At the PBEsol level, a freestanding sheet of Ti2SnS3Se3 (remark: doubtful: the cell and its end members may not have kept one structure) shows an enthalpy of mixing from the two-dimensional end members TiSSe and SnSSe of the same structure type of 66.95 meV per atom.

According to PBE, a freestanding sheet of TiSn2S3Se3 (remark: doubtful: the cell and its end members may not have kept one structure) has an enthalpy of mixing from the two-dimensional end members TiSSe and SnSSe of the same structure type of 55.20 meV per atom.